{"compound": "In₃PAs₂", "space_group": "P3m1, trigonal", "method": "GGA-PBE", "calculated HOMO-LUMO gap [eV]": 0.000}
{"compound": "Ga₃Al₂As₄Sb", "space_group": "Cm, monoclinic", "method": "GGA-PBEsol", "calculated HOMO-LUMO gap [eV]": 0.000}
{"compound": "Hf₃SnSe₂S₆", "system": "neutral Se-on-S antisite defect (next to 2 Hf and 1 Sn) in a sheet, simulation box of 36 atoms", "method": "GGA-PBEsol", "calculated HOMO-LUMO gap [eV]": 0.028}
{"compound": "Ge₃Si", "space_group": "P1̄, triclinic", "system": "Mn substituting for Si, 1/8 substitution", "method": "r²SCAN", "calculated HOMO-LUMO gap [eV]": 0.000}
{"compound": "Bi₅SbSe₄Te₅", "space_group": "P3m1, trigonal", "system": "I substituting for Se (site 3 of 4), 25% I-doped", "method": "r2SCAN+rVV10", "calculated HOMO-LUMO gap [eV]": 0.000}
{"compound": "NaSbSeTe", "space_group": "R3m, rhombohedral", "system": "neutral Se-on-Na antisite defect, simulation box of 28 atoms", "method": "GGA-PBEsol", "calculated HOMO-LUMO gap [eV]": 0.000}
{"compound": "BaAgAs", "space_group": "P6₃/mmc, hexagonal", "system": "neutral As monovacancy, simulation box of 24 atoms", "method": "GGA-PBEsol", "calculated HOMO-LUMO gap [eV]": 0.000}
{"compound": "InGa₃As₄", "space_group": "P3m1, trigonal", "system": "Sb substituting for As (site 7 of 8), 1/24 substitution", "method": "GGA-PBEsol", "calculated HOMO-LUMO gap [eV]": 0.000}
{"compound": "ilmenite-type MnGeO₃", "space_group": "R3̄, rhombohedral", "system": "In substituting for Ge, 1/8 substitution", "method": "GGA-PBEsol", "calculated HOMO-LUMO gap [eV]": 0.000}
{"compound": "CuCrHfSe₄", "space_group": "P2/m, monoclinic", "system": "neutral Se interstitial, simulation box of 28 atoms", "method": "GGA-PBEsol", "remark": "doubtful: the moment doesn't fit the electron count, so bands are partly filled on this k-mesh", "calculated HOMO-LUMO gap [eV]": 0.000}
{"compound": "In2GaAsSb2", "space_group": "Imm2", "system": "Cd substituting for In, 10% Cd", "method": "revTPSS", "calculated HOMO-LUMO gap [eV]": 0.000}
{"compound": "SnSi₃Ge₄", "space_group": "P4̄3m, cubic", "system": "neutral Sn-on-Si antisite defect, simulation box of 32 atoms", "method": "DFT-LDA", "calculated HOMO-LUMO gap [eV]": 0.174}
{"compound": "Sc₃InN₄", "space_group": "I4/mmm, tetragonal", "system": "Hg substituting for In, 1/4 substitution", "method": "GGA-PBEsol", "calculated HOMO-LUMO gap [eV]": 0.000}
{"compound": "MoWS₂Te₂", "space_group": "P6̄m2, hexagonal", "system": "neutral H at an interstitial site, (0001) biaxial strain ε = -0.75% (indexed on the ordered crystal's axes), 24 atoms per cell", "method": "DFT-LDA", "calculated HOMO-LUMO gap [eV]": 0.000}
{"compound": "Ga₂AlPAs₂", "space_group": "Pm, monoclinic", "system": "neutral As-on-Ga antisite defect (site 3 of 4), simulation box of 24 atoms", "method": "GGA-PBEsol", "calculated HOMO-LUMO gap [eV]": 0.000}
{"compound": "In₃GaAlSb₅", "space_group": "R3m, rhombohedral", "method": "DFT-LDA", "calculated HOMO-LUMO gap [eV]": 0.000}